EuRu2Si2 (I4/mmm, No. 139), 99Ru Mössbauer resonance by r2SCAN meta-GGA => isomeric shift of ruthenium referred to Ru metal -0.29 mm/s, quadrupolar coupling constant at the Ru nucleus 0.62 mm/s, Ru-site V_zz 7.96 ×10²¹ V/m², Ru-site field-gradient asymmetry parameter 0.00
Sc8Ru2Zn (Imm2, No. 44), 99Ru Mössbauer resonance by r2SCAN meta-GGA => isomeric shift of ruthenium referred to Ru metal 0.17 mm/s, quadrupolar coupling constant at the Ru nucleus 0.74 mm/s, Ru-site V_zz 9.51 ×10²¹ V/m², Ru-site field-gradient asymmetry parameter 0.56
Eu5Ru2O12 (C2/m), 99Ru Mössbauer spectrum by r2SCAN meta-GGA => isomeric shift of ruthenium referred to Ru metal -0.08 mm/s, quadrupolar coupling constant at the Ru nucleus -0.14 mm/s, Ru-site V_zz -1.81 ×10²¹ V/m², Ru-site field-gradient asymmetry parameter 0.94
Co4RuAl5 (P4/mmm, No. 123), 99Ru Mössbauer resonance by r2SCAN meta-GGA => isomeric shift of ruthenium referred to Ru metal -0.34 mm/s, quadrupolar coupling constant at the Ru nucleus 0.24 mm/s, Ru-site V_zz 3.08 ×10²¹ V/m², Ru-site field-gradient asymmetry parameter 0.74
RuPd4Al5 (P4/mmm), 99Ru Mössbauer spectrum by r2SCAN meta-GGA => isomeric shift of ruthenium referred to Ru metal -0.45 mm/s, quadrupolar coupling constant at the Ru nucleus 0.31 mm/s, Ru-site V_zz 4.03 ×10²¹ V/m², Ru-site field-gradient asymmetry parameter 0.00
V2RuPt8 (C2/m, No. 12), 99Ru Mössbauer resonance by r2SCAN meta-GGA => isomeric shift of ruthenium referred to Ru metal -0.45 mm/s, quadrupolar coupling constant at the Ru nucleus -0.16 mm/s, Ru-site V_zz -2.10 ×10²¹ V/m², Ru-site field-gradient asymmetry parameter 0.43
AgRuF7 (P21/c, No. 14), 99Ru Mössbauer resonance by r2SCAN meta-GGA => isomeric shift of ruthenium referred to Ru metal 0.06 mm/s, quadrupolar coupling constant at the Ru nucleus -0.30 mm/s, Ru-site V_zz -3.82 ×10²¹ V/m², Ru-site field-gradient asymmetry parameter 0.24
ScRuCuZn (Pmmm, No. 47), 99Ru Mössbauer resonance by r2SCAN meta-GGA => isomeric shift of ruthenium referred to Ru metal -0.37 mm/s, quadrupolar coupling constant at the Ru nucleus -0.75 mm/s, Ru-site V_zz -9.68 ×10²¹ V/m², Ru-site field-gradient asymmetry parameter 0.56
CaNbRu2 (P4/mmm), 99Ru Mössbauer spectrum by r2SCAN meta-GGA => isomeric shift of ruthenium referred to Ru metal -0.09 mm/s, quadrupolar coupling constant at the Ru nucleus 0.15 mm/s, Ru-site V_zz 1.93 ×10²¹ V/m², Ru-site field-gradient asymmetry parameter 0.00
Eu6RuO12 (R-3, No. 148), 99Ru Mössbauer resonance by r2SCAN meta-GGA => isomeric shift of ruthenium referred to Ru metal 0.09 mm/s, quadrupolar coupling constant at the Ru nucleus 0.35 mm/s, Ru-site V_zz 4.47 ×10²¹ V/m², Ru-site field-gradient asymmetry parameter 0.00
Hf2Fe3Ru (P63/mmc, No. 194), 99Ru Mössbauer resonance by r2SCAN meta-GGA => isomeric shift of ruthenium referred to Ru metal 0.16 mm/s, quadrupolar coupling constant at the Ru nucleus -0.39 mm/s, Ru-site V_zz -5.00 ×10²¹ V/m², Ru-site field-gradient asymmetry parameter 0.00
FrRuF6 (R-3m, No. 166), 99Ru Mössbauer resonance by r2SCAN meta-GGA => isomeric shift of ruthenium referred to Ru metal 0.08 mm/s, quadrupolar coupling constant at the Ru nucleus -0.04 mm/s, Ru-site V_zz -0.55 ×10²¹ V/m², Ru-site field-gradient asymmetry parameter 0.00